First-principles data

Cs2Li2SiO4 (P-1) by DFT-PBEsol => average electron effective mass 0.46 m0
LiCu3 (R-3m) by DFT-PBEsol => average DOS within approximately ±0.4 eV of the Fermi level 0.280 states/eV per atom
LaCaPTe (R3m, no. 160) by SevenNet-0 (machine-learned potential) => elastic stiffness coefficient c44 29.61 GPa, ν_VRH 0.292, longitudinal wave velocity of the polycrystalline aggregate 4.281 km s⁻¹, S-wave velocity of the polycrystalline material 2.322 km s⁻¹, θD from the mean sound velocity 247.9 K
In2Pd9Sb (P4/mmm, no. 123), Cd substituting for In (Cd_In), 1-in-8 replacement by PET-OMat-S (machine-learned potential) => substitution energy 0.76 eV
Y2Ga3Al3 (Pmmm), neutral Al-on-Y antisite, 32-atom cell by WC => average DOS within approximately ±0.4 eV of the Fermi level 0.392 states/eV per atom
Zn2Co3Ge2, thin (0001)-oriented layer, approximately 13 Å thick, indexed in the ordered unit cell, with Ag on the outermost Zn sites by DFT-PBEsol => work function φ 4.01 eV
Pt9Mn2Hf (P4/mmm, no. 123) by DFT-HSE06 => average DOS within approximately ±0.4 eV of the Fermi level 0.470 states/eV per atom, spin polarization around the Fermi energy 9.67 %, largest on-site spin moment 4.390 Bohr magnetons
Ga6YCa2 (P6/mmm, no. 191), (10-10)-oriented surface, 12.7-Å-thick slab by DFT-PBEsol => surface energy per unit area 1.04 J m-2
LaCoZn (P-62m), (10-10) surface, 18.2 Å film by optPBE-vdW => work function φ 3.01 eV
Al6Cu2CoIr (P3m1, no. 156), Ni substituting for Cu (Ni_Cu) (next to 8 Al and 3 Co), x_Ni = 25% by DFT-PBEsol => average DOS within approximately ±0.4 eV of the Fermi level 0.349 states/eV per atom
Nb7TaAs3P5 (C2, no. 5), neutral P vacancy (V_P) (site 1 of 3), 32-atom host supercell, chemical potentials taken from the elemental phases by r2SCAN-L (remark: doubtful: it includes the strain energy of another functional's geometry) => E_form 4.39 eV
TiZrAs2Te2 (Imm2, no. 44), (100)-oriented surface, 5.4-Å-thick slab by DFT (LDA) => work function φ 4.17 eV
CdZnPdK2Cl8 (Cm, no. 8) by TASK (remark: doubtful) => reciprocal of the direction-averaged inverse hole effective mass 5.043 m0
KAsF4 (C2, no. 5) by DFT-HSE06 => theoretical band gap Eg 6.27 eV
FeVTa6 (I4/mmm, no. 139), (100)-oriented surface, 11.2-Å-thick slab by DFT-PBEsol => average DOS within approximately ±0.2 eV of the Fermi level 1.088 states/eV per atom
CuAgW (I4mm, no. 107) by SCAN+rVV10 (remark: doubtful: it includes the strain energy of another functional's geometry) => formation energy 0.45 eV/atom